GGA-PBEsol run on a 4-atom Zn cluster on Ti(0001), lowest flat-lying form (remark: the program warned about an electronic state; the slab's magnetism may be an artefact) finished: closest Zn···Zn contact within the cluster = 2.64 Å, nearest-neighbour distance to surface Ti = 2.52 Å, cluster-projected net spin moment, Hirshfeld scheme = 0.0 μ_B, adhesion energy relative to the free cluster frozen in its supported geometry (positive = bound) = 7.34 eV
GGA-PBEsol run on a 3-atom Zn cluster on bare cubic TaN(100), distorted, lowest flat-lying form (remark: a soft, vacancy-free slab, unlike the real crystal) finished: closest Zn···Zn contact within the cluster = 2.45 Å, nearest-neighbour distance to surface N = 2.42 Å, net Bader charge of the cluster = -0.22 e, cluster-projected net spin moment, Hirshfeld scheme = 0.0 μ_B, adhesion energy relative to the free cluster frozen in its supported geometry (positive = bound) = 2.98 eV
GGA-PBEsol run on Zn_2/W2N(001), tetragonal β-Mo2N prototype, unterminated, lowest flat-lying form (remark: the surface is metastable, as it has a lower form) finished: closest Zn···Zn contact within the cluster = 2.77 Å, nearest-neighbour distance to surface N = 2.11 Å, net Bader charge of the cluster = -0.05 e, cluster-projected net spin moment, Hirshfeld scheme = 0.0 μ_B, adhesion energy relative to the free cluster frozen in its supported geometry (positive = bound) = 3.32 eV